First-principles data

Q: What does r²SCAN give for Rh substituting for Ga in zinc-blende GaN [F-43m] (1 in 16)?
A: The net spin moment of the cell is 2 μB and the largest spin moment on one atom is 1.094 μB.

Task: estimate the GGA-PBEsol result for the (100) CaGe2Zn3 surface [C2/m] (slab thickness = 14.4 Å).
Answer: work function 4.20 eV

Q: What does MACE-MPA-0 (machine-learned potential) give for Ga2Al3BSb4As2 [Cm]?
A: The longitudinal speed of sound in a polycrystal is 4.404 km/s, the transverse speed of sound in a polycrystal is 2.335 km/s and the elastic Debye temperature is 263.7 K.

Q: What does rVV10 give for Ga substituting for Sn (site 2 of 2) in Sn3Ge2Se10 [P-3m1] (1 in 9)?
A: The substitution energy is 0.27 eV.

Task: estimate the MACE-MPA-0 (machine-learned potential) result for Br2Cl2Li2Mn [Pmm2].
Answer: formation energy -1.50 eV/atom

Q: What does r²SCAN give for YAu2Ga2 [I4/mmm]?
A: The density of states within about 0.4 eV of the Fermi level is 0.428 states/eV per atom.

Q: What does r²SCAN give for the (010) Cs2PbSn2Te4 surface [C2/m] (slab thickness = 8.8 Å)?
A: The ionization energy is 4.62 eV.

Q: What does r²SCAN give for a Fe_{Ru} center in Co3Cu5Ru2 [P-6m2] (Fe doping level: 16.7%)?
A: The density of states within about 0.4 eV of the Fermi level is 0.697 states/eV per atom, the spin polarisation near the Fermi level is -16.88 %, the net spin moment of the cell is 18.18 μB and the largest spin moment on one atom is 2.886 μB.

In the lab, Ag4Sn (Mg type (hP2), P63/mmc) shows a density of 10 g/cm³.
Q: What does r²SCAN give for Ag4Sn [I4/m]?
A: The lattice constant a is 6.580 Å, the lattice constant c is 4.268 Å, the density is 9.890 g/cm³, the mean distance to the nearest neighbour is 2.907 Å and the shortest distance between two atoms is 2.903 Å.

Q: What does HISS+SOC give for the (110) BiGa2In6 surface [C2/m] (slab thickness = 8.5 Å)?
A: The density of states within about 0.2 eV of the Fermi level is 0.340 states/eV per atom.

Task: estimate the HSE result for a Pb_{K} center in AuBr6K2Mn [P-1] (1 out of 6).
Answer: substitution energy 1.25 eV

Q: What does GGA-PBEsol give for Ag3Bi2Sc [C2/m] (remark: doubtful)?
A: The lattice constant b is 4.644 Å.

Q: What does HSE03+SOC give for the (10-11) facet of yttrium scandate (YScO3) [R-3] (slab thickness = 13.6 Å) (remark: doubtful: it includes the strain energy of another functional's geometry)?
A: The surface energy is 1.73 J/m2.

Q: What does HSE give for BaO8TiV2 [C2/m]?
A: The calculated widest gap near the Fermi level is 3.857 eV and the calculated gap between filled and empty levels is 3.857 eV.

Task: estimate the vdW-DF3-opt2 result for a v_{Zn}[0] center (next to 6 Sc and 3 Zn) in ScZn2 [P-62m] (simulation box of 27 atoms).
Answer: density of states within about 0.4 eV of the Fermi level 0.651 states/eV per atom

Task: estimate the PET-OMat-S (machine-learned potential) result for a v_{Si}[0] center (site 2 of 9) in ordered Sn0.125Ge0.3125Si0.5625 [P1] (32-atom supercell, referenced to the pure elements).
Answer: formation energy 1.61 eV